[HSE] F1 N5 Y6 [C2/m], (010)-oriented surface, d_slab = 15.5 Å: calculated electronic band gap = 0.00 eV
[GGA-PBEsol] Th2Al2C3 [Pnnm], La substituting for Th, 1 in 8: substitution energy = 0.95 eV
[rVV10] CoC₄N₂H₄Cl₂ [Cmmm]: largest atomic spin magnetic moment = 0.880 μ_B
[PET-OMAD-S (machine-learned potential)] Rh2 W1 [Pnma]: shear modulus (VRH average) = 122.4 GPa, isotropic Young's modulus in the Voigt–Reuss–Hill (VRH) scheme = 322.2 GPa, isotropic Poisson ratio (VRH) = 0.316, longitudinal wave speed cL in a polycrystal = 5.451 km/s, transverse sound velocity vt of the polycrystalline aggregate = 2.828 km/s, θD^el = 390.1 K
[HSE] Nb1 O10 V3 [Pm], Ta_V defect (site 1 of 3), 16.7% Ta substitution: cell parameter a = 4.141 Å, unit-cell parameter b = 3.655 Å, c-axis lattice parameter = 12.02 Å, average distance from the dopant site to its 5 nearest neighbors = 1.942 Å, change in average atomic volume = -1.110 %
[HLE16] In2 O5 Si1 [P-1], Mg_In defect (site 4 of 4), site fraction 1/8: calculated widest gap in the density of states around EF = 3.492 eV, calculated energy separation between the highest filled and lowest empty states = 0.000 eV
[HSE] C2 P1 Se1 Ti4 [P-6m2], (11-20)-oriented surface, d_slab = 6.4 Å (remark: doubtful: it includes the strain energy of another functional's geometry): surface formation energy = 2.22 J/m2
[PBEsol+DMFT] Fe3Co3Ga2 [Pmmm], neutral Co-on-Ga antisite, 32-atom cell: maximum PM-phase persistent d-shell moment = 2.465 μ_B, largest equal-time local magnetic moment of any d shell = 2.701 μ_B
[r²SCAN] In1 Pd3 [Pm-3m], Cu_In defect, 12.5% Cu substitution: cell parameter a = 3.981 Å, average distance from the dopant site to its 12 nearest neighbors = 2.775 Å, change in average atomic volume = -1.398 %
[optPBE-vdW] Ba1 Cu2 Ga5 [Immm], (010)-oriented surface, d_slab = 17.7 Å (remark: doubtful: it includes the strain energy of another functional's geometry): surface formation energy = 0.88 J/m2
[r2SCAN+D3(BJ)] Al3 Nb12 Ti1 [Pmmm], neutral V_Nb defect (site 2 of 5), vs. pure elements, 32 atoms/cell: formation enthalpy = 2.51 eV
[EAM (force field)] Ag7 Cu1 [P4/mmm]: single-crystal elastic constant C44 = 49.31 GPa, isotropic Poisson ratio (VRH) = 0.365, longitudinal wave speed cL in a polycrystal = 3.863 km/s, transverse sound velocity vt of the polycrystalline aggregate = 1.779 km/s, θD^el = 234.7 K
[SG4] Ta2 W3 [R-3m]: density of electronic states g(E) within roughly 0.2 eV on either side of the Fermi level = 0.415 states/eV per atom
[HSE] Br1 Cl1 H1 Tl1 [Cm], (010)-oriented surface, d_slab = 7.5 Å (remark: doubtful: it includes the strain energy of another functional's geometry): surface formation energy = 0.06 J/m2
[HSE] Cu1 Ta1 [P4/nmm] (remark: doubtful: it includes the strain energy of another functional's geometry): formation energy per atom = 0.09 eV per atom
[PET-OMat-S (machine-learned potential)] Co1 Ti2 Zn1 [P4/mmm], Au_Zn defect, site fraction 1/8: substitution energy = -0.29 eV